First-principles data

The (001) surface of clinosafflorite (CoAs<sub>2</sub>) (10.6 Å film) was studied in DFT (PBE) (remark: doubtful: it includes the strain energy of another functional's geometry), where its E<sub>surf</sub> equals 1.06 J/m².